DFT results

When S at the symmetric Σ5 (210)[001] tilt GB in W (bcc) (taking the place of tungsten atoms, 1.11 solute atoms per square nanometre) is calculated with DFT (r2SCAN), the shortest S-W distance is 2.37 Å, the Bader charge of the S solute is -1.24 e and the expansion normal to the boundary, relative to the clean one is -0.04 Å.